Simulation summary

- Hf₂MoPt in P4/mmm: r²SCAN θ_D^el 273.2 K
- Au₃Cu in P6₃/mmc: EAM (force field) θ_D^el 130.1 K
- ScMo₅ in C2/m: r²SCAN θ_D^el 424.4 K
- IrRu₄Ni₃ in P2/m: r²SCAN θ_D^el 496.3 K